Compound & Symmetry & System & Theory & Remark & Result & experiment \\
\hline
Mg3Ag5 & Cmmm & - & DFT-r2SCAN & - & net spin moment 0.0 μB/atom & - \\
scheelite-type BaMoO4 & I41/a & - & DFT-r2SCAN & - & E$_f$ -2.8 eV/atom & formation enthalpy -370 kcal/mol (298 K) \\
BeMoN$_2$ (0001) & R3m, #160 & - & DFT-r2SCAN & may be polar & γ$_{surf}$ 2.3 J m-2 & - \\
IrSbSi$_{22}$O$_{48}$ & C2/m, #12 & - & r2SCAN0 & - & mean atomic volume 8 Å3/atom & - \\
GaVO$_3$ & P6$_3$/mmc, #194 & - & r2SCAN+U & - & density ρ 5.40 g/cm^3; energy relative to competing phases 63 meV per atom & - \\
Y$_2$Se$_3$ & Fddd, #70 & - & r2SCAN+rVV10 & - & E$_f$ -2.2 eV/atom & - \\
Sr$_7$ZnIr$_{16}$O$_{48}$ & P31m, #157 & - & DFT-r2SCAN & - & modulus of rigidity (G) 36 GPa; Young's modulus E 96 GPa & - \\
MnTi$_2$O$_6$ & P4$_2$/mnm, #136 & - & r2SCAN+U & - & modulus of rigidity (G) 121 GPa; Young's modulus E 310 GPa & - \\
SrLaCuTiO$_6$ & Pmma, #51 & - & r2SCAN+U & - & mean atomic volume 12 Å3/atom & - \\
NaTi2O3 & P-3m1 & (01-12) surface & DFT-r2SCAN & - & γ$_{surf}$ 0.9 J m-2 & - \\
CaIrIn$_4$ & Pmma, #51 & element: Ir & DFT-r2SCAN & - & surface energy γ of the lowest-energy face in its most stable termination 0.79 J m-2; plan-view Ir share of the lowest-surface-energy plane 7 % & - \\
BiNi2Re2SbO14 & P3 & - & r2SCAN+U+rVV10 & - & E$_f$ -1.5 eV/atom & - \\
niningerite (MgS) & - & - & DFT-r2SCAN & - & ionisation energy of a hydrogen-like donor 30.3 meV; donor Bohr radius 16.5 Å; static relative permittivity ε$_r$ screening a point charge 14.3 & - \\
KNaLi2Ge12P12 & Pm & - & r2SCAN+rVV10 & - & E$_f$ -0.2 eV/atom & - \\
CsSeS & P$\bar{1}$, #2 & - & r2SCAN+rVV10, from the elastic constants & - & longitudinal sound velocity v$_l$ (polycrystalline average) 2.29 km/s; shear-wave speed in the polycrystal 1.11 km/s; elastic Debye temperature 112 K & - \\
kyanite-type Al2GeO5 & P-1 & - & DFT-r2SCAN & - & density ρ 4.43 g/cm^3; energy relative to competing phases -12 meV per atom; E$_{coh}$ 5.92 eV/atom & - \\
NaB$_{13}$C$_2$ & Imma, #74 & - & DFT-HSE06 & - & calculated min. direct gap 3.68 eV & - \\
Ga2GeS & P-4m2 & (101) surface & DFT-r2SCAN & may be polar & γ$_{surf}$ 0.7 J m-2 & - \\
MgScHf$_2$N$_4$ & I$\bar{4}$m2, #119 & - & DFT-r2SCAN & - & mean atomic volume 11 Å3/atom & - \\
NaPtGa$_2$ & P$\bar{3}$m1, #164 & - & r2SCAN+rVV10 & - & modulus of rigidity (G) 31 GPa; Young's modulus E 78 GPa & - \\
LiZrCu$_4$ & F$\bar{4}$3m, #216 & - & DFT-r2SCAN & - & net spin moment 0.0 μB/atom & - \\
Hf$_9$Zr$_{12}$N$_{22}$ & R$\bar{3}$m, #166 & - & DFT-r2SCAN & - & E$_f$ -1.9 eV/atom & - \\
Zr$_3$O$_3$N$_2$ & P$\bar{1}$, #2 & - & DFT-r2SCAN & - & energy relative to competing phases 41 meV per atom & - \\
Mo$_5$Os$_4$Ir$_{15}$ & C2/m, #12 & - & DFT-r2SCAN & - & incompressibility 373 GPa & - \\
K2Si4O9 & P63/m & - & HSEsol & - & E$_f$ -2.8 eV/atom & K2Si4O9 (triclinic, P-1): formation enthalpy -4315.8 kJ/mol (298 K) \\
SrNdSbS$_4$ & Pnma, #62 & - & r2SCAN+rVV10 & - & mean atomic volume 24 Å3/atom & - \\
ScZr$_5$Cu$_2$Ga$_2$Si$_7$S$_2$ & Pmmn, #59 & - & DFT (LDA) & - & net spin moment 0.0 μB/atom & - \\
Ca15Ge17O48 & P1 & - & DFT-r2SCAN & - & calculated energy gap 2.2 eV & - \\
Pd$_8$H$_7$ & Fm$\bar{3}$m, #225 & - & DFT-r2SCAN & - & incompressibility 185 GPa & - \\
Mg$_7$Ti$_{10}$N$_{18}$ & C2, #5 & - & DFT-r2SCAN & - & E$_f$ -1.6 eV/atom & - \\
Ba$_{16}$SrCu$_8$Te$_7$O$_{48}$ & P4/mmm, #123 & - & r2SCAN+U & - & modulus of rigidity (G) 49 GPa; Young's modulus E 128 GPa & - \\
KSc$_9$Mg$_9$B$_{30}$ & P31m, #157 & - & DFT (LDA) & - & E$_f$ -0.5 eV/atom & - \\